DFT-HSE06 run on wurtzite GaN (P6₃mc, no. 186), Ge_N, charge +1, spin 1, about C3v symmetry, nucleus: Ga with 3 N at 1.94 Å and 1 Ge at 2.26 Å, 2.26 Å from the atom with the most spin (remark: the isotropic part lacks core polarization) finished: ⁶⁹Ga isotropic hyperfine coupling = -58.3 MHz, ⁶⁹Ga anisotropic hyperfine parameter b (A∥ = a + 2b) = -1.93 MHz
DFT-HSE06 run on beta-Ga₂O₃ (C2/m, no. 12), V_Ga–V_O, charge 0, spin 1/2, on the Ga site with 4 O at a mean 1.84 Å and the O site with 3 Ga at a mean 1.91 Å, about Cs symmetry, nucleus: Ga with 4 O at 1.81 to 1.89 Å, 3.29 Å from the atom with the most spin, mean of 2 alike (remark: the isotropic part lacks core polarization) finished: ⁶⁹Ga isotropic hyperfine coupling = -2.45 MHz, ⁶⁹Ga anisotropic hyperfine parameter b (A∥ = a + 2b) = 0.43 MHz
r2SCAN on HSE06 geometries run on InGaZnO₄ (P2/m, no. 10), Ga_Zn–N_O, Ga and Zn ordered in rows, charge +1, spin 1/2, on the O site with 2 Ga and 2 Zn at a mean 2.03 Å, about Cs symmetry, nucleus: Ga with 4 O at 1.87 to 2.17 Å and 1 N at 1.96 Å, 1.96 Å from the atom with the most spin, mean of 2 alike (remark: the isotropic part lacks core polarization; in a test radical the isotropic part was over 25% off the all-electron value) finished: ⁶⁹Ga isotropic hyperfine coupling = -107 MHz, ⁶⁹Ga anisotropic hyperfine parameter b (A∥ = a + 2b) = -1.85 MHz